Calculated properties

GGA-PBEsol run on YTlGeBr6(11-20) surface (No. 149), 10.8 Å thick layer finished: electron affinity = 3.31 eV